Computed values

According to an optimally tuned hybrid (PBE-based), K3AlO3 (No. 12) has a calculated E_g^dir − E_g (optimally tuned hybrid) of 0.02 eV, a tuned fraction of short-range exact exchange of 32.2 % and a Wannier spread Ω of the orbital used for tuning of 1.14 Å².
At the an optimally tuned hybrid (PBE-based, with a spin-orbit correction) level, Ba2SrMoO6 (No. 14) shows a calculated E_g^dir − E_g (optimally tuned hybrid) of 0.08 eV.
According to an optimally tuned hybrid (PBE-based), ErMoO4Br (No. 2) (remark: 4f levels left out) has a calculated E_g^dir − E_g (optimally tuned hybrid) of 0.30 eV, a tuned fraction of short-range exact exchange of 49.2 % and a Wannier spread Ω of the orbital used for tuning of 1.76 Å².
According to an optimally tuned hybrid (PBE-based, with a spin-orbit correction), SbAs3Se6 (No. 11) has a calculated E_g^dir − E_g (optimally tuned hybrid) of 0.12 eV.
At the an optimally tuned hybrid (PBE-based, with a spin-orbit correction) level, Na2AgSb (Cmcm) shows a calculated E_g^dir − E_g (optimally tuned hybrid) of 0.06 eV.
At the an optimally tuned hybrid (PBE-based) level, BeSiP2 (I-42d) shows a calculated E_g^dir − E_g (optimally tuned hybrid) of 0.00 eV, a tuned fraction of short-range exact exchange of 23.6 % and a Wannier spread Ω of the orbital used for tuning of 2.95 Å².
According to an optimally tuned hybrid (PBE-based, with a spin-orbit correction), CsBiF6 (No. 148) has a calculated E_g^dir − E_g (optimally tuned hybrid) of 0.28 eV.
According to an optimally tuned hybrid (PBE-based, with a spin-orbit correction), CsSbF6 (No. 148) has a calculated E_g^dir − E_g (optimally tuned hybrid) of 0.16 eV.
According to an optimally tuned hybrid (PBE-based), Li3PS4 (No. 121) has a calculated E_g^dir − E_g (optimally tuned hybrid) of 0.00 eV, a tuned fraction of short-range exact exchange of 35.8 % and a Wannier spread Ω of the orbital used for tuning of 3.01 Å².
According to an optimally tuned hybrid (PBE-based, with a spin-orbit correction), zinc-blende InP has a calculated E_g^dir − E_g (optimally tuned hybrid) of 0.00 eV.
At the an optimally tuned hybrid (PBE-based) level, TmAgMo2O8 (No. 13) (remark: 4f levels left out) shows a calculated E_g^dir − E_g (optimally tuned hybrid) of 0.20 eV, a tuned fraction of short-range exact exchange of 39.3 % and a Wannier spread Ω of the orbital used for tuning of 0.85 Å².
At the an optimally tuned hybrid (PBE-based, with a spin-orbit correction) level, MgZnSnO4 (No. 95) shows a calculated E_g^dir − E_g (optimally tuned hybrid) of 0.17 eV.
According to an optimally tuned hybrid (PBE-based, with a spin-orbit correction), Sr2P2Se6 (No. 14) has a calculated E_g^dir − E_g (optimally tuned hybrid) of 0.00 eV.
At the an optimally tuned hybrid (PBE-based, with a spin-orbit correction) level, cubic KTaO3 shows a calculated E_g^dir − E_g (optimally tuned hybrid) of 0.56 eV.
At the an optimally tuned hybrid (PBE-based, with a spin-orbit correction) level, Sr3Co(CN)3 (No. 176) shows a calculated E_g^dir − E_g (optimally tuned hybrid) of 0.36 eV.
According to an optimally tuned hybrid (PBE-based, with a spin-orbit correction), CuCd2AlSe4 (No. 82) has a calculated E_g^dir − E_g (optimally tuned hybrid) of 0.00 eV.
According to an optimally tuned hybrid (PBE-based, with a spin-orbit correction), SrCuScS3 (Cmcm) has a calculated E_g^dir − E_g (optimally tuned hybrid) of 0.24 eV.
At the an optimally tuned hybrid (PBE-based) level, P4O6 (No. 217) shows a calculated E_g^dir − E_g (optimally tuned hybrid) of 0.00 eV, a tuned fraction of short-range exact exchange of 51.7 % and a Wannier spread Ω of the orbital used for tuning of 5.39 Å².
According to an optimally tuned hybrid (PBE-based), 2H-SiC (No. 186) has a calculated E_g^dir − E_g (optimally tuned hybrid) of 1.89 eV, a tuned fraction of short-range exact exchange of 25.0 % and a Wannier spread Ω of the orbital used for tuning of 1.99 Å².
According to an optimally tuned hybrid (PBE-based, with a spin-orbit correction), Ruddlesden-Popper Sr2TiO4 (I4/mmm) has a calculated E_g^dir − E_g (optimally tuned hybrid) of 0.16 eV.
At the an optimally tuned hybrid (PBE-based, with a spin-orbit correction) level, RbLuZnSe3 (No. 63) shows a calculated E_g^dir − E_g (optimally tuned hybrid) of 0.08 eV.
According to an optimally tuned hybrid (PBE-based, with a spin-orbit correction), SbO(PO4) (No. 15) has a calculated E_g^dir − E_g (optimally tuned hybrid) of 0.00 eV.
According to an optimally tuned hybrid (PBE-based, with a spin-orbit correction), Ag4HgGe2S7 (No. 9) has a calculated E_g^dir − E_g (optimally tuned hybrid) of 0.05 eV.
According to an optimally tuned hybrid (PBE-based, with a spin-orbit correction), La2Pt2O7 (No. 227) has a calculated E_g^dir − E_g (optimally tuned hybrid) of 0.17 eV.
According to an optimally tuned hybrid (PBE-based, with a spin-orbit correction), Cd3BeTe4 (No. 215) has a calculated E_g^dir − E_g (optimally tuned hybrid) of 0.00 eV.
According to an optimally tuned hybrid (PBE-based, with a spin-orbit correction), LaVO4 (P21/c) has a calculated E_g^dir − E_g (optimally tuned hybrid) of 0.10 eV.
According to an optimally tuned hybrid (PBE-based, with a spin-orbit correction), ordered AgIn0.5Ga0.5TeSe (No. 5) has a calculated E_g^dir − E_g (optimally tuned hybrid) of 0.00 eV.
According to an optimally tuned hybrid (PBE-based, with a spin-orbit correction), Ruddlesden-Popper Sr2ZrO4 (I4/mmm) has a calculated E_g^dir − E_g (optimally tuned hybrid) of 0.20 eV.
According to an optimally tuned hybrid (PBE-based, with a spin-orbit correction), Zn3Ta2O8 (No. 15) has a calculated E_g^dir − E_g (optimally tuned hybrid) of 0.00 eV.
At the an optimally tuned hybrid (PBE-based) level, Ni2C6P2O9 (P-43m) shows a calculated E_g^dir − E_g (optimally tuned hybrid) of 0.00 eV, a tuned fraction of short-range exact exchange of 18.2 % and a Wannier spread Ω of the orbital used for tuning of 2.74 Å².
According to an optimally tuned hybrid (PBE-based), NaTbP2S6 (No. 2) (remark: 4f levels left out) has a calculated E_g^dir − E_g (optimally tuned hybrid) of 0.02 eV, a tuned fraction of short-range exact exchange of 30.2 % and a Wannier spread Ω of the orbital used for tuning of 2.24 Å².
According to an optimally tuned hybrid (PBE-based, with a spin-orbit correction), BeGeN2 (I-42d) has a calculated E_g^dir − E_g (optimally tuned hybrid) of 0.06 eV.